First-principles data

chalcopyrite-type ZnSnSb2
functional: PET-OMAD-S (machine-learned potential)
volume: 30.9 Å³/atom

HfZr4 [P-6m2, hexagonal], point defect Y_Hf, Y doping level: 25%
functional: LDA
density of states within about 0.4 eV of the Fermi level: 1.168 states/eV per atom